First-principles data

BaRhCoAs2 in F222 / PET-OMat-S (machine-learned potential) / maximum phonon frequency at Γ (simulation cell): 257.3 cm⁻¹
Be2Zn5S4Se3 in R3m / PBEsol / volume per atom: 19.0 Å^3/atom
Zn5S2SeTe2 in Cm, +2% biaxial strain in the (001) plane / HSE06 / theoretical band gap: 1.95 eV
K1 Se1 Te1 Y1 in #160 / LDA / volume per atom: 29.9 Å^3/atom